Calculated properties

Zn-for-In substitution in the near-interface region of an a-Al2O3/bixbyite In2O3(001) stack, 3.9 Å away from interface 1, within the bixbyite In2O3 by HSE (remark: one site in one model; a metastable level; this method missed its lab check) => transition level above valence band of bixbyite In2O3 (+1/0) 0.98 eV, transition level above valence band of bixbyite In2O3 (0/-1) 0.86 eV